With r2SCAN ΔSCF, we obtain for a Zn atom (neighbours O at 1.92, 1.93 and 2.01 Å; H at 1.66 Å; nearest metal Zn at 2.93 Å; 1.66 Å from the defect) at interstitial H (charge -1; as H on metal; nearest metals Zn at 1.7 Å, Zn at 1.7 Å, Ga at 2.8 Å, Zn at 3.4 Å and Ga at 3.5 Å) in InGaZnO₄ with an amorphous structure (remark: not checked against measurements; a learned potential made the glass; usually not the lowest form at this charge; includes a lasting rearrangement of the glass; without the cell's charged background, about 0.2 eV higher per unit of positive charge) a Zn 2p core-level binding energy shift relative to the Zn average in the defect-free film of -0.27 eV.